Calculations on Si7C (space group P-43m) with MACE-MPA-0 (machine-learned potential) yield a mean atomic volume of 17.3 Å3/atom. With r2SCAN, we obtain for the (010) surface of TiMoGe2 (space group P-6m2) (7.6 Å film) an electronic DOS in a window of about ±0.2 eV centered on the Fermi energy of 0.751 states/eV per atom. Calculations on K6BiSbS8 (space group Cm) with mBJ yield a hole effective mass mh* harmonically averaged over directions of 2.522 m₀. With SevenNet-0+D3(BJ) (machine-learned potential), we obtain for the NaMo3S3 (0001) surface (space group P6_3/m) (4.4-Å-thick slab) a surface energy of 1.08 J/m^2. Calculations on arsenic incorporated on the germanium sublattice (site 2 of 2) in GeSi6 (space group Cm) (1 in every 6 substituted) with PBEsol (remark: doubtful: it includes the strain energy of another functional's geometry) yield an energy of substitution of 0.63 eV. With PBEsol+D3, we obtain for a 2D slab of As2Se3 (space group C2/m) (2L) an electron affinity of 4.29 eV. Calculations on RhPtO4 (space group Cmmm) with PBE yield a mean atomic volume of 11.0 Å3/atom. With PBEsol, we obtain for HfTi2N3 (space group P-3m1) a lowest zone-centre optic mode frequency (negative when imaginary) of 147.7 1/cm.